Calculated properties

r2SCAN+rVV10 run on CaMgS2 (space group R-3m), (10-14) surface finished: valence band maximum below the vacuum level = 5.29 eV